Calculated properties

[PBEsol] Y3CuSiS7 [P63], As substituting for S (site 2 of 3), 1 in 14 (remark: doubtful): substitution energy = 2.74 eV